isolated neutral Mg–Cl atom pair, state: lowest found, energy reference: free atoms
functional: scalar-relativistic LDA
remark: not checked against measurements
two-body interaction energy at 0.4 Å separation: 988.5 eV
two-body interaction energy at 0.45 Å separation: 748.4 eV
two-body interaction energy at 0.5 Å separation: 553.5 eV
two-body interaction energy at 0.6 Å separation: 311.4 eV
two-body interaction energy at 0.7 Å separation: 186.5 eV
two-body interaction energy at 0.8 Å separation: 118.5 eV

bare Mo(110) slab, MoCl5 adsorbed on a full inhibitor layer of 1-octanethiol (bound by OctSH → C8H17S* + ½ H2; 5.9 per nm²), supercell area of 1.54 nm²
functional: transition-state theory on r2SCAN+rVV10
remark: not checked against measurements; the adsorbed precursor is ionized, so this holds only at about one per cell; with estimated vibrations
E_a(molecular desorption, 400 °C) in the Arrhenius rate law: 1.13 eV
log₁₀ of the Arrhenius prefactor for desorption of the intact molecule, in s⁻¹, at 400 °C: 16.8
log10 of the rate constant for non-dissociative desorption in s⁻¹ at 250 °C: 5.9
log10 of the rate constant for non-dissociative desorption in s⁻¹ at 400 °C: 8.4
log10 of the rate constant for non-dissociative desorption in s⁻¹ at 550 °C: 9.9